First-principles data

an adlayer of BH on Ir(211), 1.09 nm² cell by rev-vdW-DF2 -> E_f per adsorbate at 0.9 nm⁻² (average, referenced to BH₃(g) and H₂(g)) -2.54 eV, E_f per adsorbate at 5.5 nm⁻² (average, referenced to BH₃(g) and H₂(g)) -2.34 eV, E_f per adsorbate at 9.1 nm⁻² (average, referenced to BH₃(g) and H₂(g)) -2.18 eV, E_f per adsorbate at 11.0 nm⁻² (average, referenced to BH₃(g) and H₂(g)) -2.14 eV, E_f per adsorbate at 16.4 nm⁻² (average, referenced to BH₃(g) and H₂(g)) -1.97 eV, E_f per adsorbate at 18.3 nm⁻² (average, referenced to BH₃(g) and H₂(g)) -1.86 eV